Within LAK on r2SCAN geometries, an O atom (bonded to 1 In and 2 Ga; to 2 In and 2 Ga without the defect; 3.79 Å from the defect) at interstitial H (charge -1; as a hydroxyl; nearest metals Ga at 2.2 Å, In at 2.6 Å, In at 2.6 Å, Zn at 2.9 Å and In at 3.4 Å) in amorphous InGaZnO4 quenched at 270 K/ps (remark: such values missed their lab check; a learned potential made the glass; it may ionize in a larger cell; metals trap two of the electrons, and in HSE06 such forms are almost never as stable as charge +1) is found to have a nuclear quadrupole coupling constant C_Q of ¹⁷O of 4.49 MHz. Within r²SCAN, an O atom (bonded to 2 In and 1 Ga; 2.74 Å from the defect) at interstitial H (charge -1; as a hydroxyl; nearest metals Zn at 2.6 Å, Zn at 2.6 Å, Ga at 2.6 Å, Ga at 2.6 Å and In at 2.9 Å) in amorphous 1:1:2 indium-gallium-zinc oxide (remark: such values missed their lab check; a learned potential made the glass; metals trap two of the electrons, and in HSE06 such forms are almost never as stable as charge +1; includes a lasting rearrangement of the glass) is found to have a nuclear quadrupole coupling constant C_Q of ¹⁷O of 3.57 MHz and an asymmetry ηQ of the quadrupole coupling tensor of 0.83.